1. monoclinic ordered In0.75Ga0.25Te0.25Se0.25S0.5 (Pm, monoclinic): r2SCAN+D3(BJ) (remark: doubtful: it includes the strain energy of another functional's geometry) energy relative to the composition-weighted average of In3GaTeS3 and In3GaTeSe3 in their Pm forms -3.856 meV/atom